{"compound": "titanium digermanide (TiGe2)", "space_group": "P6222, no. 180", "method": "r2SCAN", "one-dimensional rms displacement of Ti atoms at 298 K [Å]": 0.065, "one-dimensional rms displacement of Ge atoms at 298 K [Å]": 0.075}
{"compound": "K2CdPb", "space_group": "Cmcm, no. 63", "method": "r2SCAN", "one-dimensional rms displacement of K atoms at 298 K [Å]": 0.199, "one-dimensional rms displacement of Cd atoms at 298 K [Å]": 0.177, "one-dimensional rms displacement of Pb atoms at 298 K [Å]": 0.163}
{"compound": "YMgCrS4", "space_group": "Imma, no. 74", "method": "r2SCAN", "one-dimensional rms displacement of Y atoms at 298 K [Å]": 0.099, "one-dimensional rms displacement of Mg atoms at 298 K [Å]": 0.102, "one-dimensional rms displacement of Cr atoms at 298 K [Å]": 0.084, "one-dimensional rms displacement of S atoms at 298 K [Å]": 0.093}
{"compound": "Cu2WS4", "space_group": "P-42m", "method": "r2SCAN+rVV10", "one-dimensional rms displacement of Cu atoms at 298 K [Å]": 0.125, "one-dimensional rms displacement of W atoms at 298 K [Å]": 0.093, "one-dimensional rms displacement of S atoms at 298 K [Å]": 0.116}
{"compound": "AlCr2VO6", "space_group": "R3, no. 146", "method": "r2SCAN+U", "one-dimensional rms displacement of Al atoms at 298 K [Å]": 0.057, "one-dimensional rms displacement of Cr atoms at 298 K [Å]": 0.051, "one-dimensional rms displacement of V atoms at 298 K [Å]": 0.054, "one-dimensional rms displacement of O atoms at 298 K [Å]": 0.063}
{"compound": "La3AlO6", "space_group": "Cmc21, no. 36", "method": "r2SCAN", "one-dimensional rms displacement of La atoms at 298 K [Å]": 0.073, "one-dimensional rms displacement of Al atoms at 298 K [Å]": 0.071, "one-dimensional rms displacement of O atoms at 298 K [Å]": 0.088}
{"compound": "CuCd2InS4", "space_group": "I-42m, no. 121", "method": "r2SCAN", "one-dimensional rms displacement of Cu atoms at 298 K [Å]": 0.138, "one-dimensional rms displacement of Cd atoms at 298 K [Å]": 0.124, "one-dimensional rms displacement of In atoms at 298 K [Å]": 0.109, "one-dimensional rms displacement of S atoms at 298 K [Å]": 0.107}
{"compound": "Ba2BiCmO6", "space_group": "P21/c, no. 14", "method": "r2SCAN", "one-dimensional rms displacement of Ba atoms at 298 K [Å]": 0.097, "one-dimensional rms displacement of Bi atoms at 298 K [Å]": 0.058, "root-mean-square displacement of Cm along one axis at 298 K [Å]": 0.067, "one-dimensional rms displacement of O atoms at 298 K [Å]": 0.115}